DFT results

| compound | system | method | remark | result |
|---|---|---|---|---|
| SiOCH model surface of methylated a-SiO₂ (2.8 Si-CH₃/nm², 1.4 OH/nm²) | reaction O-H* + Ru(EtCp)2 → O-Ru(EtCp)* + EtCpH (Ru(EtCp)2 = bis(ethylcyclopentadienyl)ruthenium) at a full inhibitor layer of butylphosphonic acid (bound by BuPO3H2 + OH* → PC4H10O3* + H2O; 0.7 per nm²), 1.45 nm² cell | r2SCAN+rVV10 | not checked against measurements; one patch of a glass that a learned potential made; the slab may have a lower form | ΔE‡ relative to the separated reactants 1.76 eV; barrier height measured from the adsorbed state 2.66 eV; ETS(inhibited) − ETS(uninhibited), each at its best site 0.57 eV; energy of the adsorbed products relative to the separated reactants 0.92 eV; reaction energy between isolated reactants and isolated products 2.40 eV |
| a-Al₂O₃ with a surface OH coverage of 7.2 per nm² | reaction O-[C3H9Si]* + Ru(EtCp)2 → O-Ru(EtCp)* + [C3H9Si]EtCp (Ru(EtCp)2 = bis(ethylcyclopentadienyl)ruthenium) at a full inhibitor layer of (dimethylamino)trimethylsilane (bound by SiMe3(NMe2) + H* → SiC3H9* + C2H7N; 2.7 per nm²), 1.11 nm² cell | rev-vdW-DF2//r2SCAN+rVV10 | not checked against measurements; a higher saddle may lie on the way; from a constrained structure, not a true saddle; one patch of a glass that a learned potential made; the slab has a lower form | ΔE‡ relative to the separated reactants 3.58 eV; barrier height measured from the adsorbed state 4.28 eV |
| clean ruthenium (0001) surface | reaction AlCl3 → AlCl2* + Cl* at a full inhibitor layer of aniline (bound by aniline → C6H6N* + ½ H2; 1.9 per nm²), 1.57 nm² cell | rev-vdW-DF2//r2SCAN+rVV10 | not checked against measurements; an unconfirmed saddle | ΔE‡ relative to the separated reactants -2.35 eV; barrier height measured from the adsorbed state 0.13 eV; ETS(inhibited) − ETS(uninhibited), each at its best site -0.09 eV |
| clean copper (111) surface | reaction MoO2Cl2 → MoO2Cl* + Cl* at a full inhibitor layer of pyridine (bound by pyridine → C5H4N* + ½ H2; 4.7 per nm²), less one molecule per cell,, 1.48 nm² cell | r2SCAN+rVV10 | not checked against measurements; the inhibitors move aside, over an unknown barrier | ΔE‡ relative to the separated reactants -1.36 eV; barrier height measured from the adsorbed state 0.30 eV; ETS(inhibited) − ETS(uninhibited), each at its best site 0.01 eV; energy of the adsorbed products relative to the separated reactants -2.00 eV |
| amorphous HfO2 with 6.7 OH per nm² | reaction O-H* + HfCp(NMe2)3 → O-Hf(C5H5)(NMe2)2* + HNMe2 (HfCp(NMe2)3 = (cyclopentadienyl)tris(dimethylamido)hafnium) at a full inhibitor layer of pivalic acid (bound by tBuCOOH + OH* → C5H9O2* + H2O; 3.3 per nm²), less one molecule per cell,, 1.19 nm² cell | rev-vdW-DF2//r2SCAN+rVV10 | not checked against measurements; one patch of a glass that a learned potential made | ΔE‡ relative to the separated reactants 1.61 eV; barrier height measured from the adsorbed state 2.50 eV; ETS(inhibited) − ETS(uninhibited), each at its best site 3.01 eV; energy of the adsorbed products relative to the separated reactants 0.45 eV; reaction energy between isolated reactants and isolated products 0.00 eV |
| clean molybdenum (110) surface | reaction Ru(tmm)(CO)3 → Ru(tmm)(CO)2* + CO* (Ru(tmm)(CO)3 = tricarbonyl(trimethylenemethane)ruthenium), 1.12 nm² cell | optB88-vdW//r2SCAN+rVV10 | r2SCAN+rVV10 missed its lab check on barriers; a lower path may exist | ΔE‡ relative to the separated reactants -4.50 eV |
| bare (100) face of TiN | reaction Ru(EtCp)2 → C14H17Ru* + H* (by C-H scission, on the surface's metal atoms; Ru(EtCp)2 = bis(ethylcyclopentadienyl)ruthenium) at a full inhibitor layer of CF3COOH (bound by CF3COOH → C2O2F3* + ½ H2; 5.6 per nm²), 1.78 nm² cell | r2SCAN+rVV10 | not checked against measurements; from a constrained structure, not a true saddle | ΔE‡ relative to the separated reactants 3.51 eV; barrier height measured from the adsorbed state 4.25 eV; ETS(inhibited) − ETS(uninhibited), each at its best site 3.19 eV |
| clean platinum (111) surface | reaction Ru(dmbd)(CO)3 → Ru(dmbd)(CO)2* + CO* (Ru(dmbd)(CO)3 = tricarbonyl(2,3-dimethylbutadiene)ruthenium), 1.07 nm² cell | RPBE//r2SCAN+rVV10 | r2SCAN+rVV10 missed its lab check on barriers; its electronic state is in doubt | ΔE‡ relative to the separated reactants 0.07 eV |